With PET-OMAD-S (machine-learned potential), we obtain for PbZnSeTe (Cc) a formation energy of -0.39 eV/atom.

Calculations on CsRbNaYCl6 (F-43m) with DFT (PBEsol) yield a formation energy of -2.19 eV/atom.

Calculations on Ir2Ni3 (I4/mmm) with PET-OMat-S (machine-learned potential) yield a formation energy of 0.05 eV/atom.

Calculations on Co5PtCu (I4mm) with AM05 (remark: doubtful: it includes the strain energy of another functional's geometry) yield a formation energy of 0.06 eV/atom.

With DFT (r2SCAN), we obtain for Mo7Rh6 (R-3m) a formation energy of 0.02 eV/atom.

With hybrid DFT (HSE06), we obtain for Ta6FeBi2 (P-62m) a formation energy of 0.35 eV/atom.

Calculations on Pb3HgS4 (P-43m) with hybrid DFT (HSE06) yield a formation energy of -0.28 eV/atom.

Experiment gives RuSi (phase not stated) a formation enthalpy of -84.5 kJ/mol (298 K). Calculations on CsCl-type RuSi (Pm-3m) with DFT (PBEsol) yield a formation energy of -0.69 eV/atom.

Calculations on CdHg3Zn4Te8 (P3m1) with DFT-LDA (remark: doubtful: it includes the strain energy of another functional's geometry) yield a formation energy of -0.24 eV/atom.

With BEEF-vdW, we obtain for MgVRh4Ga2 (P4/mmm) a formation energy of -0.62 eV/atom.

Calculations on Al5Ga3N4As4 (Cm) with DFT (r2SCAN) yield a formation energy of -0.30 eV/atom.

Calculations on TiPt2S2Se4 (P3m1) with DFT-LDA (remark: doubtful: it includes the strain energy of another functional's geometry) yield a formation energy of -0.69 eV/atom.

With hybrid DFT (HSE06), we obtain for CsKUBr6 (F-43m) (remark: doubtful: it includes the strain energy of another functional's geometry) a formation energy of -1.81 eV/atom.

With DFT (r2SCAN), we obtain for CaMn2Sn2 (I4/mmm) (remark: not the ground state; doubtful: it includes the strain energy of another functional's geometry) a formation energy of -0.18 eV/atom.

Calculations on RbScTe2 (R-3m) with DFT (PBEsol) yield a formation energy of -1.24 eV/atom.

With DFT (r2SCAN), we obtain for Sn7Si5 (Pm) a formation energy of 0.15 eV/atom.

Calculations on CaPt4O8 (R-3m) with DFT-LDA (remark: doubtful: it includes the strain energy of another functional's geometry) yield a formation energy of -1.06 eV/atom.

With RPA@PBEsol, we obtain for FeSiAl (I4mm) (remark: doubtful: it includes the strain energy of another functional's geometry) a formation energy of -0.24 eV/atom.

Calculations on MoSnS2Se2 (C2/m) with DFT-LDA yield a formation energy of -0.45 eV/atom.

With DFT (PBEsol), we obtain for SrAg3 (Pnma) a formation energy of -0.20 eV/atom.

Calculations on Co3NiCu2 (Amm2) with hybrid DFT (HSE06) (remark: doubtful: it includes the strain energy of another functional's geometry) yield a formation energy of 0.04 eV/atom.

As measured, CaTiO3 (Pnma) has a formation enthalpy of -1660.6 kJ/mol (298 K). With DFT (PBEsol), we obtain for CaTiO3 (calcium titanate) (P4/mbm) a formation energy of -3.26 eV/atom.

Calculations on TiNb2TaC4 (P2/m) with DFT (r2SCAN) yield a formation energy of -0.83 eV/atom.

With DFT (r2SCAN), we obtain for BaCo2Ga2 (I4/mmm) (remark: doubtful: it includes the strain energy of another functional's geometry) a formation energy of -0.06 eV/atom.